Calculated properties

At the HSE06 ΔSCF on r²SCAN geometries level, the Ga–O complex (Ga_Al–O_N) in 2H-aluminium nitride (charge -1, atom: Al with 1 O at 1.76 Å and 3 N at 1.87 to 1.89 Å, 1.8 Å from the defect) (remark: such values missed their lab check, which had only other elements) shows an Al 2p core-level binding energy shift from the defect-free crystal of -0.28 eV.

At the PBEsol ΔSCF on HSE06 geometries level, an Al atom (bonded to 4 O at 1.70 to 1.85 Å; 2.9 Å from the defect's centre; 3.1 Å into the amorphous Al2O3 from the interface) at an O vacancy with added H (charge +3; 1.9 Å into the amorphous Al2O3 from the interface) in a stack of a-Al₂O₃/a-SiO₂ stack (remark: atoms' shifts narrowly missed their lab check; one small model of the interface; includes a wider rearrangement of the stack; atoms move off their sites; the passivant doesn't stay bonded at the defect; the frozen core made Al's shifts 12% off in test molecules) shows a ΔBE (Al 2p, same atom, with defect minus without) of 1.53 eV, an initial-state part of the defect-induced Al 2p BE shift (same atom, with vs. without the defect) of 1.59 eV and a final-state contribution to the Al 2p core-level shift relative to the same atom without the defect of -0.06 eV.

According to PBEsol ΔSCF on HSE06 geometries, an Al atom (bonded to 6 O at 1.84 to 2.25 Å; 3.1 Å into the amorphous Al2O3 from the interface) in a stack of cation-terminated In₀.₅Ga₀.₅As(001)/Al₂O₃ heterostructure (remark: atoms' shifts narrowly missed their lab check; one small model of the interface; the alloy is an ordered stand-in; the frozen core made Al's shifts 12% off in test molecules) has an aluminum 2p binding energy minus its average over the interior of the amorphous Al₂O₃ layer of -0.06 eV, an Al 2p XPS shift (initial-state part, referenced to the average peak position inside the amorphous Al₂O₃ film) of 0.14 eV and a final-state contribution to the Al 2p core-level shift relative to the mean line inside the amorphous Al₂O₃ of -0.20 eV.

According to PBEsol ΔSCF on r²SCAN geometries, As on O's site in α-Al2O3 (R-3c) (charge -1, atom: Al with 5 O at 1.79 to 2.21 Å and 1 As at 2.13 Å, 2.1 Å from the defect) (remark: such values missed their lab check, which had only other elements) has an Al 2p core-level binding energy shift from the defect-free crystal of -1.42 eV.

At the LAK ΔSCF on r²SCAN geometries level, an Al atom (bonded to 3 O at 1.72 to 1.77 Å and 1 N at 1.88 Å; bonded to the added N; 2.6 Å into the amorphous Al2O3 from the electrode's outer plane) at interstitial N (1.0 Å outside the electrode's outer plane) in a stack of amorphous Al₂O₃ capacitor with TiN(001) electrodes and 5.2 excess O atoms per nm² (remark: atoms' shifts narrowly missed their lab check; one small model of the interface; the stack has a lower, rebuilt form; includes a wider rearrangement of the stack; atoms move off their sites; the shift's zero is unsure by a few tenths of an eV; the frozen core made Al's shifts 12% off in test molecules) shows an Al 2p BE shift (reference: mean peak position in defect-free amorphous Al₂O₃, 3–5.5 Å from the metal) of -0.82 eV.

According to r²SCAN ΔSCF on HSE06 geometries, an Al atom (bonded to 5 O at 1.80 to 2.18 Å; 6.0 Å into the amorphous Al2O3 from the interface) in a stack of Al₂O₃ on (001)-oriented Ge (remark: atoms' shifts narrowly missed their lab check; one small model of the interface; the frozen core made Al's shifts 12% off in test molecules) has an aluminum 2p binding energy minus its average over the interior of the amorphous Al₂O₃ layer of 0.40 eV.

At the HSE06 ΔSCF level, an Al atom (bonded to 3 N at 1.81 to 1.82 Å; 2.4 Å from the defect's centre; 5.9 Å into the Al0.25Ga0.75N from the interface at the Ga face (0001) of Al0.25Ga0.75N) at an N vacancy (charge +3; 6.1 Å into the Al0.25Ga0.75N from the interface at the N face (000-1) of Al0.25Ga0.75N) in a stack of Al₂O₃/Al₀.₂₅Ga₀.₇₅N(0001) (remark: atoms' shifts narrowly missed their lab check; one small model of the interface; the glass has partly ordered; the frozen core made Al's shifts 12% off in test molecules) shows an Al 2p XPS peak shift towards higher binding energy from the mean peak position inside defect-free Al₀.₂₅Ga₀.₇₅N of 1.90 eV.

According to HSE06 ΔSCF, an Al atom (bonded to 5 O at 1.81 to 1.99 Å; 4.9 Å into the amorphous Al2O3 from the interface) in a stack of a-Al₂O₃/a-In₃GaZn₂O₈ stack (remark: atoms' shifts narrowly missed their lab check; one small model of the interface; the frozen core made Al's shifts 12% off in test molecules) has an aluminum 2p binding energy minus its average over the interior of the amorphous Al₂O₃ layer of 0.35 eV.

According to PBEsol ΔSCF on HSE06 geometries, an Al atom (bonded to 4 O at 1.74 to 1.80 Å; 4.5 Å into the amorphous Al2O3 from the SiO2/Al2O3 interface nearest the channel's lower face) in a stack of (001) silicon with Al₂O₃ over an interlayer of SiO₂ (remark: atoms' shifts narrowly missed their lab check; one small model of the interface; a final state kept from drawing electrons into an empty level; the frozen core made Al's shifts 12% off in test molecules) has an aluminum 2p binding energy minus its average over the interior of the amorphous Al₂O₃ layer of -0.41 eV, an Al 2p XPS shift (initial-state part, referenced to the average peak position inside the amorphous Al₂O₃ film) of -0.42 eV and a final-state contribution to the Al 2p core-level shift relative to the mean line inside the amorphous Al₂O₃ of 0.01 eV.

According to r²SCAN ΔSCF on HSE06 geometries, an Al atom (bonded to 4 O at 1.73 to 1.81 Å; 1.8 Å from the defect's centre; 1.5 Å into the amorphous Al2O3 from the interface at the Ga face (0001) of GaN) at an O vacancy (charge +2; 2.7 Å into the amorphous Al2O3 from the interface at the Ga face (0001) of GaN) in a stack of Al₂O₃/GaN(0001) (remark: atoms' shifts narrowly missed their lab check; one small model of the interface; the glass has partly ordered; includes a wider rearrangement of the stack; atoms move off their sites; the frozen core made Al's shifts 12% off in test molecules) has an Al 2p binding energy shift relative to the average inside the defect-free amorphous Al₂O₃ of -0.09 eV.

At the r²SCAN ΔSCF level, interstitial H in rhombohedral LaAlO3 (R-3c) (charge -1, atom: Al with 6 O at 1.90 to 1.91 Å, 4.7 Å from the defect) (remark: such values missed their lab check, which had only other elements) shows an Al 2p core-level binding energy shift from the defect-free crystal of -0.07 eV, an initial-state Al 2p binding-energy shift with respect to the pristine crystal of -0.06 eV and a final-state term of the Al 2p CLS (referenced to the defect-free bulk) of -0.01 eV.